Computed values

Sr2HfPtO6 (space group C2/m), under biaxial strain of +3% in the (001) plane / r2SCAN / longest Pt bond length in the first coordination shell: 2.026 Å / ε_⊥ (normal to the (001) plane): -2.769 %
Pt5Pd (space group Cmmm) / r2SCAN / longest Pt bond length in the first coordination shell: 2.810 Å